GGA-PBE predicts that ZrTi3Si2Ge2 (space group Pm) has a near-Fermi-level density of states (DOS, window half-width ≈ 0.2 eV) of 0.389 states/eV per atom.
LDA+SOC predicts that Cu3TeS3Cl (space group R3m) (+0.8% biaxial strain in the (0001) plane) has a calculated lowest direct bandgap of 0.655 eV.